First-principles data

| formula | case | functional | remark | energy change of reaction from isolated reactants to adsorbed products [eV] |
|---|---|---|---|---|
| amorphous HfO2 with 6.7 F per nm² | reaction MoO2Cl2 → MoO2Cl* + Cl* at a full inhibitor layer of butanethiol (bound by BuSH + F* → C4H9S* + HF; 4.2 per nm²), 1.19 nm² cell | optB88-vdW//r2SCAN+rVV10 | not checked against measurements; one patch of a glass that a learned potential made; other bonds change too; the slab has a lower form | -0.16 |